Calculated properties

| crystal | system | method | remark | binding energy Eb of the ruthenium 3d5/2 level with respect to the Fermi energy after calibration to one experimental line [eV] | ruthenium 3d5/2 core-electron binding energy shift (ΔCEBE) from the same level in the substrate [eV] |
|---|---|---|---|---|---|
| bare Ru(0001) surface | surface Ru atom (bonded to H and 9 Ru, and to C of the adsorbate; level with the adsorbate-free surface's top heavy atom) beside reacted EtI (split into C2H5 (on Ru) and I (on Ru)), coverage = 0.99/nm2 | PBEsol ΔSCF on r2SCAN+rVV10 geometries | its lab check passed, but had no case like this; other products may be lower | 279.80 | -0.19 |